Calculated properties

- TiTa (P4/mmm), neutral Ta vacancy (V_Ta) (14-fold site), supercell size: 32 atoms, chemical potential limit: Ti-rich: MACE-MPA-0 (machine-learned potential) formation energy 1.95 eV